BEEF-vdW gives a neutral Va_Pd center (14-fold site) in V3Pd4 (P6/mmm) (in the palladium-rich limit, using a cell of 28 atoms) (remark: doubtful: it includes the strain energy of another functional's geometry) a formation enthalpy of 1.74 eV. DFT (PBEsol) predicts that the (100) surface of CdHg2Zn2Se5 (Imm2) (6.2 Å film) has a theoretical lowest direct bandgap of 0.874 eV. hybrid DFT (HSE06) gives a F_O center (next to 2 Ge and 1 Pd) in a sheet of Pd2GeO6 (substituted fraction x = 1/30) a theoretical largest E_g near the Fermi energy of 2.382 eV, a theoretical electronic gap between occupied and empty levels of 2.382 eV, a net spin magnetic moment per cell of 1 μB and a largest local spin magnetic moment μ_spin of 0.564 μB. r2SCAN+SOC gives Nb2VW9 (Immm) (remark: doubtful: the average over energy may be far from the value at the Fermi level itself, and can even change the other way) a D(E) averaged from about 0.4 eV below to about 0.4 eV above E_F of 0.406 states/eV per atom. DFT (r2SCAN) predicts that a neutral Cu-on-Al antisite (10-fold site) in YbCu4Al8 (Immm) (26-atom cell) has an avg. 1NN radial relaxation around the defect (+ outward, − inward) of -0.046 Å and a maximum displacement of a host atom from its unrelaxed position of 0.123 Å. rVV10 gives Ga8RhSe7 (Pm) (middle one of the dopant pairs) a pair interaction energy (negative = attractive) of -0.195 eV. PBEsol+SOC gives the (100) surface of CoSi (Pnma) (10.6 Å film) (remark: doubtful: it includes the strain energy of another functional's geometry) a surface energy σ of 3.21 J/m². DFT (PBEsol) predicts that a Ta_Zr center in ordered Zr0.5Ti0.5MoSi2 (Pmm2) (substituted fraction x = 1/4) has a D(E) averaged from about 0.4 eV below to about 0.4 eV above E_F of 0.582 states/eV per atom. DFT (r2SCAN) predicts that a (110)-oriented In2GeS surface (I-42d) (8.5 Å thick) has a valence band maximum below the vacuum level of 4.98 eV. hybrid DFT (HSE06) predicts that a (001) surface slab of La3Pt3P2 (approximately 8 Å thick, indexed in the ordered unit cell, with Au on the outermost Pt sites) has a work function Φ of 3.79 eV. r2SCAN+rVV10 predicts that the (100) surface of HfCoSi (P4/nmm) (5.5 Å film) has a surface energy σ of 2.93 J/m². hybrid DFT (HSE06) gives a (101)-oriented YMn2Ga4 surface (I4/mmm) (12.1 Å thick) a D(E) averaged from about 0.2 eV below to about 0.2 eV above E_F of 0.354 states/eV per atom, a spin polarization P close to the Fermi level of -34.60 % and a largest local spin magnetic moment μ_spin of 4.399 μB. HISS predicts that the (010) surface of Sc2HfNiCu2Al3 (Amm2) (6.0 Å film) (remark: doubtful: it includes the strain energy of another functional's geometry) has a surface energy σ of 1.89 J/m². hybrid DFT (HSE06) gives a (010)-oriented LaRu2B2 surface (Fddd) (9.1 Å thick) a theoretical bandgap of 0.00 eV. DFT (PBEsol) gives a (001) surface slab of Zr3As2 (thickness ≈ 10 Å, Ta substituted for the outermost Zr) a D(E) averaged from about 0.2 eV below to about 0.2 eV above E_F of 0.813 states/eV per atom. HSEsol predicts that Fe substituting for Pt in HfPtSi (Pnma) (1 in 8) (remark: doubtful: the moment doesn't fit the electron count, so bands are partly filled on this k-mesh) has a theoretical electronic gap between occupied and empty levels of 0.000 eV, a net spin magnetic moment per cell of 2.5 μB and a largest local spin magnetic moment μ_spin of 2.690 μB. PBEsol+D3 gives a neutral As vacancy (site 3 of 5) in In7GaP3As5 (P1) (32-atom cell, from the pure elements) (remark: doubtful: it includes the strain energy of another functional's geometry) a formation enthalpy of 2.53 eV. DFT (r2SCAN) predicts that a neutral Va_Ga center in In2GaBSb4 (Pmm2) (32 atoms per supercell, pure elements as reference) has a formation enthalpy of 1.92 eV. MACE-MPA-0 (machine-learned potential) gives BaCu3O4 (Pm-3n) a formation energy of -1.03 eV/atom. HSE12s predicts that a neutral Va_Pd center (site 3 of 4) in Ca2ZrPd9 (P4/mmm) (24-atom host supercell) has a D(E) averaged from about 0.4 eV below to about 0.4 eV above E_F of 0.261 states/eV per atom. DFT (LDA) predicts that a (110)-oriented B2 cesium hydride surface (10.5 Å thick) (remark: doubtful: it includes the strain energy of another functional's geometry) has a surface energy σ of 0.25 J/m². As measured, bulk GeO2 (rutile, P42/mnm) has a band gap of 4.68 eV. DFT (LDA) predicts that the (100) surface of GeO2 (Pnma) (9.7 Å film) has a theoretical lowest direct bandgap of 2.743 eV. hybrid DFT (HSE06) gives a (10-10)-oriented CoAg2Cu3 surface (P-3m1) (9.2 Å thick) a work function Φ of 4.15 eV. MACE-MPA-0 (machine-learned potential) gives RbScTl2Cl6 (R3) a formation energy of -1.79 eV/atom. hybrid DFT (HSE06) gives a S_O center in Cs2KIrO6 (Fm-3m) (substituted fraction x = 1/24) a substitution energy E_sub of 1.99 eV. DFT (r2SCAN) gives MoCoNiSi3 (Pm) a D(E) averaged from about 0.4 eV below to about 0.4 eV above E_F of 0.494 states/eV per atom and an energy relative to the composition-weighted average of MoNi2Si3 and MoCo2Si3 in their R3m forms of 27.72 meV per atom. DFT (PBEsol) gives Fe2Ni5 (C2/c) (remark: without LO-TO splitting) a maximum zone-center phonon frequency (no LO-TO splitting) of 298 cm⁻¹. DFT (r2SCAN) predicts that a Cl_Se center in LaPd4Se2 (P42/mnm) (substituted fraction x = 1/8) has a D(E) averaged from about 0.4 eV below to about 0.4 eV above E_F of 0.372 states/eV per atom. HSEsol gives Ti substituting for Y (site 2 of 2) in CaY2ZrP4 (P2/m) (1 in 8) a D(E) averaged from about 0.4 eV below to about 0.4 eV above E_F of 0.114 states/eV per atom. SCAN+rVV10 predicts that a neutral Ga_In center in ordered In0.125Ga0.5Al0.375N (Pm) (64 atoms per supercell, pure elements as reference) (remark: doubtful: it includes the strain energy of another functional's geometry) has a formation enthalpy of -1.65 eV. MS-B86bl gives Ti2Fe2RhPtAl2 (P-4m2) a D(E) averaged from about 0.4 eV below to about 0.4 eV above E_F of 0.350 states/eV per atom, a spin polarization P close to the Fermi level of 85.89 % and a largest local spin magnetic moment μ_spin of 0.948 μB. DFT (PBEsol) predicts that the (010) surface of Cu2SiS3 (Fdd2) (16.5 Å film) has a CBM depth below vacuum of 4.63 eV.